First-principles data

| compound | symmetry | system | functional | solution energy of Cu relative to its pure element [eV] | heat of solution of copper at its solubility limit [eV] | Cu impurity relaxation volume Ω$_{rel}$ [Å^3] | enthalpy of solution at saturation relative to that from the pure element [eV] |
|---|---|---|---|---|---|---|---|
| Co$_{10}$AlB$_3$ | Fm$\bar{3}$m, #225 | Cu at infinite dilution | r²SCAN | 0.41 | 0.41 | 1.1 | 0.00 |
| WRe4C3 | P-6m2 | dilute Cu solute | r²SCAN | 2.89 | 2.89 | -0.9 | 0.00 |
| Np$_4$Zr$_5$C$_5$N$_4$ | I4/mmm, #139 | Cu at infinite dilution | r²SCAN | 1.80 | 1.85 | 10.5 | 0.05 |
| TiReCo$_2$ | Fm$\bar{3}$m, #225 | Cu at infinite dilution | r²SCAN | -0.38 | -0.38 | -3.2 | 0.00 |
| TaNbSi$_4$ | P6$_4$22, #181 | Cu at infinite dilution | r²SCAN | 0.75 | 0.96 | 1.1 | 0.21 |
| HfTi$_2$WC$_4$ | P6$_3$/mmc, #194 | Cu at infinite dilution | r²SCAN | 3.36 | 3.36 | 9.6 | 0.00 |
| Ti$_6$GaC$_3$ | P2$_1$/m, #11 | Cu at infinite dilution | r²SCAN | -0.09 | 0.23 | -1.8 | 0.32 |
| MgTi4C3N2 | R-3m | dilute Cu solute | r²SCAN | 3.23 | 3.34 | 9.9 | 0.11 |
| Hf$_2$Zr$_2$TiC$_4$N | C2/m, #12 | Cu at infinite dilution | r²SCAN | 2.30 | 2.30 | 10.8 | 0.00 |
| RhIr2 | Immm | dilute Cu solute | r²SCAN | 0.37 | 0.37 | -1.8 | 0.00 |
| hexagonal TiB$_2$ | - | Cu at infinite dilution | PBEsol | 1.92 | 1.92 | 0.3 | 0.00 |
| Zr$_4$WC$_5$ | C2/m, #12 | Cu at infinite dilution | r²SCAN | 1.82 | 1.82 | 10.6 | 0.00 |
| Cr$_4$C$_3$N | P$\bar{6}$m2, #187 | Cu at infinite dilution | r²SCAN | 3.69 | 3.69 | 2.2 | 0.00 |
| TaNb$_2$N$_3$ | P$\bar{6}$2m, #189 | Cu at infinite dilution | r²SCAN | 2.55 | 2.55 | -2.1 | 0.00 |
| ReCoB | Pnma, #62 | Cu at infinite dilution | r²SCAN | 0.82 | 0.82 | -1.7 | 0.00 |
| epsilon-Ti$_2$N | P4$_2$/mnm, #136 | Cu at infinite dilution | r²SCAN | 2.76 | 2.93 | 16.2 | 0.17 |